Simulation summary

When a (10-11) film of Ta2W3Mo2 (about 11 Å thick (on the ordered crystal's own axes), with Ti for the outermost Ta) is calculated with DFT (PBEsol), the calculated Eg is 0.0 eV.

When W3SiO8 (C222) is calculated with hybrid DFT (HSE06), the calculated Eg is 0.0 eV.

When the (110) surface of Nb5Te4 (I4/m) (21.8 Å film) is calculated with hybrid DFT (HSE06), the calculated Eg is 0.0 eV.

When the (11-20) surface of Nb4AgSnC2 (P-6m2) (6.3 Å film) is calculated with hybrid DFT (HSE06), the calculated Eg is 0.0 eV.

We ran HISS+SOC on a two-dimensional (2D) nanosheet of InAlS3 (C2/m) (thickness 1 layer) and found that its calculated Eg is 3.2 eV.

When a (001) film of Rh2B (about 8 Å thick, with Au for the outermost Rh) is calculated with DFT (PBEsol), the calculated Eg is 0.0 eV.

When MgZnAgF5 (Cmc2_1) is calculated with N12-SX, the calculated Eg is 3.7 eV.

When Ca2CdSb2 (Pnma) is calculated with DFT (PBEsol), the calculated Eg is 0.2 eV.